{"formula": "PdCu₄Ga₄", "sg": "#139", "xc": "r²SCAN", "interband part of Im ε(ω) at a photon energy of 0.5 eV": 55, "interband part of Im ε(ω) at a photon energy of 0.75 eV": 26, "interband part of Im ε(ω) at a photon energy of 1 eV": 36, "interband part of Im ε(ω) at a photon energy of 1.25 eV": 34, "interband part of Im ε(ω) at a photon energy of 1.5 eV": 24, "interband part of Im ε(ω) at a photon energy of 2 eV": 16}
{"formula": "LaMg₂Ga₆", "sg": "#191", "xc": "r²SCAN", "interband part of Im ε(ω) at a photon energy of 0.5 eV": 49, "interband part of Im ε(ω) at a photon energy of 0.75 eV": 28, "interband part of Im ε(ω) at a photon energy of 1 eV": 24, "interband part of Im ε(ω) at a photon energy of 1.25 eV": 30, "interband part of Im ε(ω) at a photon energy of 1.5 eV": 24, "interband part of Im ε(ω) at a photon energy of 2 eV": 28}
{"formula": "Zr₂Co₃Ni", "sg": "#166", "xc": "r²SCAN", "interband part of Im ε(ω) at a photon energy of 3 eV": 19, "interband part of Im ε(ω) at a photon energy of 5 eV": 8.5}
{"formula": "Zr₆RuSn₂", "sg": "#189", "xc": "r²SCAN", "interband part of Im ε(ω) at a photon energy of 3 eV": 14, "interband part of Im ε(ω) at a photon energy of 5 eV": 9.7}
{"formula": "Zr₃InC₂", "sg": "#194", "xc": "r²SCAN", "interband part of Im ε(ω) at a photon energy of 3 eV": 13, "interband part of Im ε(ω) at a photon energy of 5 eV": 9.2}
{"formula": "ordered Zr₀.₂₅Ti₀.₇₅Sb", "sg": "#146", "xc": "r²SCAN", "interband part of Im ε(ω) at a photon energy of 0.5 eV": 28, "interband part of Im ε(ω) at a photon energy of 0.75 eV": 23, "interband part of Im ε(ω) at a photon energy of 1 eV": 24, "interband part of Im ε(ω) at a photon energy of 1.25 eV": 23, "interband part of Im ε(ω) at a photon energy of 1.5 eV": 22, "interband part of Im ε(ω) at a photon energy of 2 eV": 18}
{"formula": "In₂Sn₅Bi₂", "sg": "#12", "xc": "r²SCAN+rVV10", "interband part of Im ε(ω) at a photon energy of 3 eV": 11, "interband part of Im ε(ω) at a photon energy of 5 eV": 2.0}
{"formula": "HfTaW₄", "sg": "#216", "xc": "r²SCAN", "interband part of Im ε(ω) at a photon energy of 3 eV": 25, "interband part of Im ε(ω) at a photon energy of 5 eV": 12}
{"formula": "La₄SnAsTe₂", "sg": "#10", "xc": "r²SCAN+rVV10", "interband part of Im ε(ω) at a photon energy of 3 eV": 8.1, "interband part of Im ε(ω) at a photon energy of 5 eV": 9.0}
{"formula": "Au2Al2Sn", "sg": "P63/mmc", "xc": "r²SCAN", "interband part of Im ε(ω) at a photon energy of 0.5 eV": 35, "interband part of Im ε(ω) at a photon energy of 0.75 eV": 35, "interband part of Im ε(ω) at a photon energy of 1 eV": 44, "interband part of Im ε(ω) at a photon energy of 1.25 eV": 29, "interband part of Im ε(ω) at a photon energy of 1.5 eV": 27, "interband part of Im ε(ω) at a photon energy of 2 eV": 29}
{"formula": "LaCo₂As₂", "sg": "#129", "xc": "r²SCAN", "interband part of Im ε(ω) at a photon energy of 3 eV": 11, "interband part of Im ε(ω) at a photon energy of 5 eV": 9.8}
{"formula": "Mn4GaGeC2", "sg": "P-6m2", "xc": "r²SCAN", "interband part of Im ε(ω) at a photon energy of 3 eV": 15, "interband part of Im ε(ω) at a photon energy of 5 eV": 14}